Relaxed structures from a DFT study of CH3NCH2 adsorbed on Si-terminated Mo3Si(110) precovered with 14.8 N per nm²

They can include metastable forms and reference structures, such as a clean host or a free molecule. Learned potentials proposed many of the starting structures, and made any amorphous part.

A slab (C2H5Mo48N21Si24), relaxed in rev-vdW-DF2 with the first 32 atoms held:
100
Lattice="11.9807 0 0 -3.9936 11.2955 0 0 0 25" pbc="T T F"
Si 5.99 0 6
Si 9.984 1.412 6
Si 1.997 2.824 6
Si 5.99 4.236 6
Si -1.997 5.648 6
Si 1.997 7.06 6
Si 5.99 8.472 6
Si -1.997 9.884 6
Mo 0.499 0.706 6.865
Mo 3.494 0.706 6.865
Mo -0.499 3.53 6.865
Mo 8.486 3.53 6.865
Mo 4.493 6.354 6.865
Mo 7.488 6.354 6.865
Mo 0.499 9.178 6.865
Mo 3.494 9.178 6.865
Mo 7.987 0.706 7.729
Mo 5.99 2.118 7.729
Mo 3.994 3.53 7.729
Mo 1.997 4.942 7.729
Mo 0 6.354 7.729
Mo -1.997 7.766 7.729
Mo 7.987 9.178 7.729
Mo 5.99 10.589 7.729
Mo 1.498 2.118 8.594
Mo 10.483 2.118 8.594
Mo 6.489 4.942 8.594
Mo 9.485 4.942 8.594
Mo 2.496 7.766 8.594
Mo 5.491 7.766 8.594
Mo -1.498 10.589 8.594
Mo 1.498 10.589 8.594
Si 11.955 0.032 9.436
Si 3.977 1.393 9.418
Si 8.016 2.814 9.379
Si 0.005 4.209 9.381
Si 4.011 5.629 9.407
Si 7.977 7.092 9.417
Si -0.043 8.487 9.415
Si 3.996 9.892 9.398
Mo 9.395 0.66 10.333
Mo 1.481 6.156 10.315
Mo 6.597 0.798 10.402
Mo 5.514 3.312 10.384
Mo -2.6 9.113 10.363
Mo 2.621 3.619 10.472
Mo -1.329 6.422 10.461
Mo 6.45 9.301 10.578
Mo 7.854 4.908 10.929
Mo 3.89 7.755 11.021
Mo 10.022 3.577 11.076
Mo 5.972 6.345 11.092
Mo 1.953 9.171 11.053
Mo 0.006 10.665 11.142
Mo 1.989 0.648 11.201
Mo 0.064 2.277 11.189
N 8.093 0.859 11.894
N 4.246 3.537 11.906
N 9.623 5.458 11.957
N 0.24 6.35 11.966
N 8.047 9.232 11.993
Mo 3.567 5.356 12.23
Mo 8.453 7.197 12.189
Mo -0.704 8.231 12.201
Mo 7.275 11.136 12.208
N 5.336 8.613 12.269
Mo 7.432 2.659 12.372
Mo 4.104 10.261 12.414
Mo 3.895 1.804 12.707
Si 1.823 7.094 12.715
N 0.622 11.292 13.023
Mo 0.525 4.646 13.215
N 1.122 8.563 13.238
N -2.807 11.201 13.243
Si 10.556 2.047 13.28
N 9.319 3.207 13.253
N 5.41 6.03 13.292
Si 6.256 7.61 13.409
Si 1.775 10.139 13.43
Si 6.749 4.929 13.467
N -2.01 8.271 13.523
N 10.214 0.403 13.601
Si 1.551 1.544 13.568
N 0.214 2.633 13.589
Si 9.524 4.92 13.643
N 2.175 5.632 13.649
Si -3.162 9.524 13.635
N 6.433 3.24 13.766
N 3.342 10.309 14.077
N -0.849 5.144 14.228
N 8.112 5.723 14.157
N 3.002 2.061 14.281
N 7.712 9.434 14.94
C 6.584 8.498 15.055
H 5.672 9.066 15.329
H 6.769 7.741 15.839
H -3.354 11.059 15.94
H 6.833 11.092 15.925
C 7.722 10.437 15.999
H 7.721 9.947 16.987

A slab (C2H5Mo48N21Si24), relaxed in rev-vdW-DF2 with the first 32 atoms held:
100
Lattice="11.9807 0 0 -3.9936 11.2955 0 0 0 25" pbc="T T F"
Si 5.99 0 6
Si 9.984 1.412 6
Si 1.997 2.824 6
Si 5.99 4.236 6
Si -1.997 5.648 6
Si 1.997 7.06 6
Si 5.99 8.472 6
Si -1.997 9.884 6
Mo 0.499 0.706 6.865
Mo 3.494 0.706 6.865
Mo -0.499 3.53 6.865
Mo 8.486 3.53 6.865
Mo 4.493 6.354 6.865
Mo 7.488 6.354 6.865
Mo 0.499 9.178 6.865
Mo 3.494 9.178 6.865
Mo 7.987 0.706 7.729
Mo 5.99 2.118 7.729
Mo 3.994 3.53 7.729
Mo 1.997 4.942 7.729
Mo 0 6.354 7.729
Mo -1.997 7.766 7.729
Mo 7.987 9.178 7.729
Mo 5.99 10.589 7.729
Mo 1.498 2.118 8.594
Mo 10.483 2.118 8.594
Mo 6.489 4.942 8.594
Mo 9.485 4.942 8.594
Mo 2.496 7.766 8.594
Mo 5.491 7.766 8.594
Mo -1.498 10.589 8.594
Mo 1.498 10.589 8.594
Si 11.959 0.028 9.434
Si 3.975 1.385 9.39
Si 8.015 2.814 9.381
Si -0.021 4.213 9.384
Si 4.017 5.631 9.407
Si 7.964 7.085 9.397
Si -0.052 8.517 9.446
Si 3.996 9.885 9.4
Mo 9.428 0.623 10.337
Mo 1.452 6.197 10.295
Mo -2.602 9.102 10.348
Mo 6.581 0.839 10.386
Mo 5.38 3.341 10.384
Mo 2.521 3.668 10.395
Mo -1.319 6.395 10.479
Mo 6.454 9.278 10.602
Mo 7.849 4.898 10.916
Mo 3.877 7.754 11.022
Mo 2.019 0.595 11.135
Mo 10.025 3.577 11.117
Mo 5.96 6.324 11.125
Mo 1.963 9.201 11.086
Mo 0.087 2.254 11.186
Mo 0.13 10.874 11.271
N 3.974 3.33 11.821
N 8.123 0.734 11.865
N 9.567 5.454 12.004
N 0.229 6.357 11.97
Mo 8.508 7.266 12.025
N 8.048 9.269 12.005
Mo 7.464 2.568 12.146
Mo 3.546 5.296 12.149
Mo -0.668 8.248 12.175
Mo 7.309 11.155 12.241
N 5.371 8.523 12.285
Mo 4.141 10.175 12.471
Si 1.842 7.042 12.716
N 4.694 0.016 13.212
Mo 4.543 1.985 13.156
N 9.293 3.143 13.241
Mo 0.478 4.632 13.232
N 1.148 8.531 13.227
N -2.716 11.222 13.248
Si 10.593 2.054 13.316
N 5.399 5.926 13.278
Si 1.647 1.606 13.412
Si 6.304 7.479 13.405
Si 6.681 4.746 13.473
N -2.008 8.251 13.464
Si 1.821 10.084 13.516
N 10.273 0.403 13.643
N 0.248 2.636 13.635
N 6.18 3.049 13.592
N 2.137 5.561 13.643
Si -3.106 9.553 13.624
Si 9.434 4.851 13.684
N 3.406 10.184 14.144
N 3.057 2.171 14.181
N -0.914 5.123 14.227
N 7.985 5.432 14.327
N 7.759 9.399 14.915
C 6.713 8.373 15.04
H 5.778 8.866 15.377
H 6.986 7.599 15.78
H -3.461 11.116 15.883
C 7.705 10.385 15.988
H 6.744 10.93 15.966
H 7.817 9.893 16.968

A slab (C2H5Mo48N21Si24), relaxed in rev-vdW-DF2 with the first 32 atoms held:
100
Lattice="11.9807 0 0 -3.9936 11.2955 0 0 0 25" pbc="T T F"
Si 5.99 0 6
Si 9.984 1.412 6
Si 1.997 2.824 6
Si 5.99 4.236 6
Si -1.997 5.648 6
Si 1.997 7.06 6
Si 5.99 8.472 6
Si -1.997 9.884 6
Mo 0.499 0.706 6.865
Mo 3.494 0.706 6.865
Mo -0.499 3.53 6.865
Mo 8.486 3.53 6.865
Mo 4.493 6.354 6.865
Mo 7.488 6.354 6.865
Mo 0.499 9.178 6.865
Mo 3.494 9.178 6.865
Mo 7.987 0.706 7.729
Mo 5.99 2.118 7.729
Mo 3.994 3.53 7.729
Mo 1.997 4.942 7.729
Mo 0 6.354 7.729
Mo -1.997 7.766 7.729
Mo 7.987 9.178 7.729
Mo 5.99 10.589 7.729
Mo 1.498 2.118 8.594
Mo 10.483 2.118 8.594
Mo 6.489 4.942 8.594
Mo 9.485 4.942 8.594
Mo 2.496 7.766 8.594
Mo 5.491 7.766 8.594
Mo -1.498 10.589 8.594
Mo 1.498 10.589 8.594
Si 11.916 0.011 9.401
Si 7.985 2.806 9.374
Si 0.002 4.184 9.376
Si 7.966 7.101 9.392
Si -0.007 8.474 9.407
Si 3.97 1.443 9.53
Si 4.026 5.591 9.501
Si 4.031 9.891 9.458
Mo 1.541 6.21 10.341
Mo -2.489 9.063 10.335
Mo 9.439 0.67 10.448
Mo 6.661 0.768 10.432
Mo 5.421 3.45 10.389
Mo 2.489 3.595 10.444
Mo -1.34 6.389 10.401
Mo 6.622 9.257 10.562
Mo 7.89 4.916 10.921
Mo 9.948 3.512 11.03
Mo 1.812 0.582 11.117
Mo -0.024 2.157 11.147
Mo 6 6.397 11.096
Mo 3.944 7.754 11.08
Mo 1.94 9.211 11.057
Mo -0.059 10.654 11.09
N 0.23 6.208 11.809
N 8.052 1.061 11.93
N 9.71 5.411 11.886
N 8.179 9.254 11.974
Mo 8.63 7.229 12.061
Mo -0.501 8.095 12.15
Mo 3.994 1.935 12.347
Mo 7.319 2.905 12.411
N 5.301 3.487 12.444
N 2.645 3.598 12.438
Mo 3.94 5.095 12.419
N 5.824 9.624 12.47
Mo 3.946 10.404 12.49
Mo 7.141 11.108 12.682
N 4.229 0.068 12.994
Mo 0.888 4.744 13.027
Si 2.536 7.444 13.184
N 1.226 8.586 13.219
N -2.781 11.286 13.165
N 0.356 2.72 13.279
N 9.327 3.309 13.29
N 5.594 6.178 13.28
N 3.994 8.324 13.284
Si 10.644 2.225 13.381
Si 5.701 8.004 13.353
Si 1.509 10.314 13.358
Si 1.788 1.633 13.533
Si 7.05 5.201 13.482
N -1.794 8.316 13.475
Si -2.929 9.568 13.492
Si 9.765 5.016 13.629
N 2.419 5.826 13.702
N 2.978 10.803 14.017
N 10.449 0.72 14.116
N -0.573 5.075 14.107
N 8.43 5.989 14.125
N 7.758 9.556 14.675
C 6.773 8.472 14.873
H 7.252 7.584 15.312
H 6.024 8.852 15.596
H -3.239 11.087 15.77
C 7.973 10.314 15.916
H 7.039 10.817 16.21
H 8.302 9.638 16.723

A slab (Mo48N20Si24), relaxed in rev-vdW-DF2 with the first 32 atoms held:
92
Lattice="11.9807 0 0 -3.9936 11.2955 0 0 0 25" pbc="T T F"
Si 5.99 0 6
Si 9.984 1.412 6
Si 1.997 2.824 6
Si 5.99 4.236 6
Si -1.997 5.648 6
Si 1.997 7.06 6
Si 5.99 8.472 6
Si -1.997 9.884 6
Mo 0.499 0.706 6.865
Mo 3.494 0.706 6.865
Mo -0.499 3.53 6.865
Mo 8.486 3.53 6.865
Mo 4.493 6.354 6.865
Mo 7.488 6.354 6.865
Mo 0.499 9.178 6.865
Mo 3.494 9.178 6.865
Mo 7.987 0.706 7.729
Mo 5.99 2.118 7.729
Mo 3.994 3.53 7.729
Mo 1.997 4.942 7.729
Mo 0 6.354 7.729
Mo -1.997 7.766 7.729
Mo 7.987 9.178 7.729
Mo 5.99 10.589 7.729
Mo 1.498 2.118 8.594
Mo 10.483 2.118 8.594
Mo 6.489 4.942 8.594
Mo 9.485 4.942 8.594
Mo 2.496 7.766 8.594
Mo 5.491 7.766 8.594
Mo -1.498 10.589 8.594
Mo 1.498 10.589 8.594
Si 7.951 7.043 9.346
Si 3.976 1.399 9.352
Si 8.035 2.826 9.405
Si -0.027 4.211 9.389
Si 4.028 5.634 9.417
Si -0.054 8.519 9.425
Si 3.969 9.903 9.393
Si -3.992 11.292 9.431
Mo 1.399 6.198 10.294
Mo -2.716 9.015 10.335
Mo 9.513 0.596 10.387
Mo 6.625 0.868 10.407
Mo 5.411 3.357 10.363
Mo 2.531 3.68 10.398
Mo -1.393 6.453 10.508
Mo 6.42 9.278 10.502
Mo 7.864 4.956 10.94
Mo 3.794 7.731 11
Mo 2.044 0.512 11.076
Mo 0.093 2.2 11.148
Mo 10.043 3.594 11.128
Mo 1.918 9.239 11.076
Mo 5.985 6.405 11.169
Mo 0.243 11.037 11.3
N 4.031 3.372 11.793
N 8.161 0.724 11.877
N 7.999 9.002 11.863
N 9.563 5.53 12.018
N 0.197 6.386 11.974
Mo 7.54 2.594 12.134
Mo -0.678 8.335 12.129
N 5.375 8.41 12.146
Mo 3.53 5.31 12.171
Mo 7.52 10.934 12.273
Mo 4.174 10.136 12.415
Si 1.793 7.087 12.705
Mo 8.622 7.274 12.777
Si 10.639 1.91 13.248
Mo 4.678 2.065 13.153
Mo 0.486 4.633 13.181
N 5.372 5.923 13.248
N 1.121 8.594 13.216
N -2.542 11.293 13.158
N 4.762 0.096 13.298
Si 1.732 1.729 13.282
N 9.367 3.066 13.262
Si 6.727 4.811 13.381
N 0.257 2.62 13.513
Si 6.185 7.54 13.51
N -2.033 8.549 13.522
Si 1.859 10.117 13.523
N 6.303 3.118 13.625
N 2.129 5.604 13.609
N 10.493 0.254 13.668
Si 9.531 4.759 13.663
N 3.121 2.296 14.076
N 3.467 10.129 14.097
N 8.097 5.569 14.159
Si -1.631 10.15 14.215
N -0.869 5.079 14.255
